Simulation summary

[r2SCAN] LaY11 (space group P6/mmm): nearest neighbours (Y–Y) = 3.32 Å, nearest neighbours (La–La) = 3.57 Å